rev-vdW-DF2 predicts that the surface step cyclo[CCH2CH2CHCHCH2CH2CH]* → cyclo[CCH2CH2CHCHCHCH2CH]* + H* on the Al-terminated θ-CuAl2(001) surface (remark: this method missed its lab check) has an activation barrier from the adsorbed reactant of 1.19 eV.
PBEsol + non-self-consistent spin-orbit coupling on rescaled r²SCAN geometries gives a free-standing (100) slab, 0.98 nm thick, of PtAl (P2_13, No. 198) (8 atomic layers, both faces Al/Pt-terminated and cut 0.92 Å above the next Al/Pt layer, 300 K, current along the more conductive in-plane <100> axis) (remark: not checked against measurements) a ballistic conductance per width (Fermi level shifted by -0.2 eV) of 4.11 G₀/nm, a ballistic conductance per width (Fermi level shifted by -0.1 eV) of 4.54 G₀/nm, a ballistic conductance per width (Fermi level shifted by +0.1 eV) of 4.57 G₀/nm and a ballistic conductance per width (Fermi level shifted by +0.2 eV) of 3.77 G₀/nm.
r²SCAN+rVV10 predicts that a surface Si atom (bonded to 4 O; 1.1 Å below the surface's top heavy atom; one of 8 alike) of dehydrated a-SiO2 (strained, exposed Si sites, 1.4 free OH nm⁻²) (remark: one small patch, and a learned potential made the glass; the surface is metastable, as it has a lower form) has a shortest bond length Si-O of 1.63 Å and a longest bond length Si-O of 1.68 Å.
r²SCAN+rVV10//rev-vdW-DF2 predicts that SiH2N(C(CH3)(NCH(CH3)2))(CH(CH3)2) adsorbed on the mixed Co/Si termination of CoSi2(110) (remark: the same calculation in rev-vdW-DF2 missed its lab check) has a formation energy (against CH4(g), NH3(g), SiH4(g) and H2(g)) of 5.09 eV.
HSE06 on r²SCAN+rVV10 geometries predicts that antipolar orthorhombic (Pbca) HfO2 (clamped to the polar phase's (101) plane at -2% biaxial strain, in its own lowest orientation) (remark: not checked against measurements) has an energy relative to the polar Pca21 film of -24.3 meV per formula unit.
harmonic transition-state theory on RPBE//rev-vdW-DF2 predicts that the reaction SiClCH2CHCH2* → CH2CHCH2* + SiCl* on Ni/Si-terminated NiSi(111) has a log10 of the backward rate constant in s⁻¹ (300 °C, per site at unit coverages) of -0.7.
optB88-vdW//rev-vdW-DF2 predicts that the reaction Rh(EtCp)(CO)2(g) + 37/2 O3(g) → Rh(s) + 7 CO2(g) + 2 CO(g) + 37/2 O2(g) + 9/2 H2O(g) (remark: this method missed its lab check, putting depositions too far uphill) has an electronic reaction energy of -62.03 eV, a reaction free energy with each gas at 1 bar (200 °C) of -70.40 eV, a reaction free energy with each gas at 1 bar (300 °C) of -72.18 eV and a reaction free energy with each gas at 1 bar (400 °C) of -73.93 eV.
PBEsol on HSE06 geometries predicts that a hydrogen–phosphorus defect pair (H_i–P_N) in gallium nitride (charge 0, spin 1/2, about Cs symmetry, nucleus: H with 1 P at 1.69 Å, part of the defect and with the most spin) (remark: this charge is never the stable one) has an isotropic ¹H hyperfine coupling a of 595 MHz, an axial ¹H hyperfine coupling b (A∥ = a + 2b) of 2.39 MHz and a net spin on the atom (in its Voronoi cell) of 0.323 electrons.